Calculated properties

BaPd5Ag7 (Imm2) by DFT (r2SCAN) -> density of electronic states at εF 0.30 per eV per atom
CoGaCrO4 (P4122) by r²SCAN+U -> conduction-band effective mass 1.70 mₑ
Zr3Ru3Ge2B (P-62m) by DFT (r2SCAN) -> calculated energy gap 0.0 eV
Rb3InOS2 (C2/m) by r²SCAN+rVV10 -> size of the O NMR quadrupolar coupling CQ 3.28 MHz, frequency of the uppermost O NQR line 0.868 MHz, EFG Vzz (S) 10.5 ×10²¹ V/m², asymmetry parameter η of the S EFG tensor 0.23, size of the S NMR quadrupolar coupling CQ 17.7 MHz, frequency of the uppermost S NQR line 8.90 MHz
Cs4Bi2CuCl12 (C2/m) by hybrid DFT (HSE06) -> max abs(m) in Cu atomic spheres 0.64 μ_B
CsPTeO5 (P-1) by r²SCAN shifted to the HSE06 gap -> RI at 589 nm (vibration direction 42° from b) 1.68, 589 nm refractive index along an indicatrix axis inclined at 19° to a 1.79, principal index of refraction at λ = 589 nm with vibration direction 45° from c 1.83
C10H12FNO3 (P21) by r²SCAN+rVV10 shifted to the HSE06 gap -> n(0) 1.67, clamped-ion dielectric permittivity ε(∞) 2.77, refractive index at 589 nm 1.69, zero-frequency electronic birefringence Δn(0) 0.096, 589 nm birefringence 0.109, Abbe's number 33
Na6SeO6 (R-3) by DFT (r2SCAN) -> EFG Vzz (O) 16.6 ×10²¹ V/m², asymmetry parameter η of the O EFG tensor 0.08, size of the O NMR quadrupolar coupling CQ 10.2 MHz, frequency of the uppermost O NQR line 3.07 MHz